monoclinic Ni3RhSi4 (Pm) by r2SCAN meta-GGA -> modulus of rigidity 85 GPa, Young's modulus 221 GPa
PbY4Te3 (I4/mmm) by r2SCAN+rVV10 -> modulus of rigidity 37 GPa, Young's modulus 92 GPa
Hf2InC MAX phase by r2SCAN meta-GGA -> modulus of rigidity 102 GPa, Young's modulus 245 GPa
CuCd2AlSe4 (I-4) by r2SCAN+rVV10 -> modulus of rigidity 21 GPa, Young's modulus 56 GPa
Ta3Ga2N (P4132) by r2SCAN+rVV10 -> modulus of rigidity 117 GPa, Young's modulus 301 GPa
CaVSiO5 (C2/c) by r2SCAN+U -> modulus of rigidity 74 GPa, Young's modulus 189 GPa
tetragonal Hf4Ru5In (P4/mmm) by r2SCAN meta-GGA -> modulus of rigidity 104 GPa, Young's modulus 267 GPa
MnSnI4 (C2/m) by r2SCAN+U+rVV10 -> modulus of rigidity 9 GPa, Young's modulus 22 GPa